With MACE-MPA-0 (machine-learned potential), we obtain for V2FeGa (Ama2) (remark: without LO-TO splitting) a highest phonon wavenumber at q = 0 (without LO–TO splitting) of 229 cm-1.
Calculations on CaOF (C2/m) ((001) in-plane biaxial strain of +3.6%) with SevenNet-0 (machine-learned potential) yield an energy difference ΔE with respect to the unstrained lattice of 11.82 meV/atom and a mean in-plane stress (negative in compression) of 3.723 GPa.
Calculations on HfV2N (P4/nmm) with DFT (r2SCAN) yield an electronic DOS in a window of about ±0.2 eV centered on the Fermi energy of 0.850 states/eV per atom.
Calculations on Bi₃NbO₇ (C222₁) with DFT (PBEsol) yield an a of 7.854 angstrom, a cell length b of 10.85 angstrom, a c-axis length of 7.584 angstrom, a ρ_calc of 8.548 g/cm3 and an average nearest-neighbor distance of 2.125 angstrom.